Computed values

At the vdW-DF-cx level, CdInGaSiAs₄ (I4̄) shows a ΔH_mix relative to CdIn₂SiAs₄ (I4̄2m) and CdGa₂SiAs₄ (I4̄2m) of -1.673 meV/atom.